Calculated properties

formula; system; theory; remark; log10 of the defect diffusion coefficient in cm²/s for charge state +1 at 100 °C; log10 of the defect diffusion coefficient in cm²/s for charge state +1 at 200 °C; log10 of the defect diffusion coefficient in cm²/s for charge state +1 at 300 °C; log10 of the defect diffusion coefficient in cm²/s for charge state +1 at 400 °C
interstitial H in amorphous InGaZnO4 (cooled at 3 K/ps); 168-atom sample no. 3; HISS + transition-state theory with r2SCAN prefactors; "a learned potential made the glass; the activation energy is too high, to judge by measurements"; -17.6; -14.3; -12.1; -10.6